DFT results

crystal; space group; system; method; remark; VBM depth below vacuum [eV]; lab value
tetragonal As1 Ca2 O12 W2 Y1; I4₁/a; (116) facet, top layer O, then O, O and O, from the bulk band edges; HSE06; -; 8.57; -
trigonal Bi1 Hf1 O6 Sb1; P3̄1c; (101̄0) facet, top layer a half-occupied layer of Bi₂O₄, then HfSb, from the bulk band edges; HSE06; -; 6.55; -
orthorhombic-I HfO2; Pbca; (010) surface, ending in O over Hf, O and O, from the bulk band edges; HSE06; -; 8.66; -
triclinic O10 P2 Sn5; P1̄; (110) facet, top layer O, then Sn, from the bulk band edges; r²SCAN; -; 5.66; -
monoclinic Hf1 Mg1 O6 Y2; P2₁/c; (111) facet, top layer O, then 2 O, O and O, from the bulk band edges; r²SCAN; -; 7.02; -
orthorhombic rubidium cadmium bromide (RbCdBr₃); Pnma; (001) facet, top layer Br, then Cd, from the bulk band edges; HSE06; -; 7.73; -
2H-tungsten diselenide; -; (0001) facet, top layer Se, then W, from the bulk band edges; HSE06; -; 5.18; ionisation energy 5.3 eV ((0001) face, photoemission)
trigonal Ga1 Ge1 H1 Sr1; P3m1; (101̄0) facet, top layer GaH, then Ge, from the bulk band edges; r²SCAN; -; 5.11; -
orthorhombic iodyl fluoride (IO₂F); P2₁2₁2₁; (101) facet, top layer F, then O, from the bulk band edges; r²SCAN+rVV10; -; 7.69; -
TlGaTe2; I4/mcm; (100) surface, ending in Te over TlGa, from the bulk band edges; HSE06; -; 5.47; -
tetragonal Cu2 O5 S2 Sc2 Sr3; I4/mmm; (101) facet, top layer S, then Cu, from the bulk band edges; r²SCAN; -; 3.45; -
monoclinic Bi2 O7 Y2; P2₁; (101) facet, top layer 3 O, then Bi, BiO₂, BiO, YO₂, BiO, Y, YO₂ and YO₃, from the bulk band edges; r²SCAN; -; 5.87; -
monoclinic gadolinium pyrogermanate (Gd₂Ge₂O₇); C2/m; (010) facet, top layer Gd, then 2 O, from the bulk band edges; HSE06; -; 6.43; -
SrZrSi2O7; P21/c; (010) surface, ending in SrZr over O, from the bulk band edges; r²SCAN; -; 5.45; -
triclinic Hf1 O8 Zr3; P1̄; (102̄) facet, top layer 4 O, then 2 O, from the bulk band edges; HSE06; -; 6.90; -
monoclinic Cl9 Nd7 S6; P2/c; (010) facet, top layer 2 Cl, then 2 Cl and 2 Cl, from the bulk band edges; r²SCAN+rVV10; 4f levels left out; 6.21; -